Calculated properties

rutile germanium dioxide, Co-for-Ge substitution, charge -2, spin 3/2, about D2h symmetry, nucleus: Ge with 6 O at 1.81 to 1.93 Å, 3.43 Å from the atom with the most spin, mean of 4 alike
functional: PBEsol on HSE06 geometries
quadrupole coupling eQVzz/h of ⁷³Ge: 30.6 MHz
net spin on the atom (in its Voronoi cell): 0.003 electrons